Computed values

Formula; Symmetry; Theory; Excess of the least direct gap over the band gap by DD-r2SCANH [eV]
CsAcTa2O7; P4/mmm; DD-r2SCANH with spin-orbit coupling; 0.12
tetragonal magnesium zinc telluride (MgZnTe2); I-42d; DD-r2SCANH with spin-orbit coupling; 0.00
γ-LiAlO2; -; DD-r2SCANH; 0.00
triclinic As6S5; P1; DD-r2SCANH with spin-orbit coupling; 0.09
orthorhombic ZnSeO3; Pnma; DD-r2SCANH with spin-orbit coupling; 0.23
orthorhombic SiC; Pnnm; DD-r2SCANH; 0.54
tetragonal silver gallium selenide (AgGa5Se8); P-4; DD-r2SCANH with spin-orbit coupling; 0.00
monoclinic Cu2SiS3; -; DD-r2SCANH with spin-orbit coupling; 0.00
orthorhombic Rb3Li2CuMg2ZnTeS5; Imm2; DD-r2SCANH with spin-orbit coupling; 0.00
tetragonal tantalum oxide (Ta2O5); I-4; DD-r2SCANH with spin-orbit coupling; 0.06
orthorhombic rubidium titanium oxide (Rb2TiO3); Cmcm; DD-r2SCANH with spin-orbit coupling; 0.10
hexagonal CaBeSi2C3; P63/mmc; DD-r2SCANH; 1.19
orthorhombic Mg3Se2S; Cmc21; DD-r2SCANH with spin-orbit coupling; 0.00
trigonal InGeAsO6; P312; DD-r2SCANH with spin-orbit coupling; 0.13
Ag3TaTe4; P-43m; DD-r2SCANH with spin-orbit coupling; 0.48
orthorhombic rubidium copper zirconium telluride (Rb2Cu2ZrTe4); C222; DD-r2SCANH with spin-orbit coupling; 0.24